Computed values

Bi2Si2O7 in C2/m by GW (G0W0 from r²SCAN) -> computed band gap 4.21 eV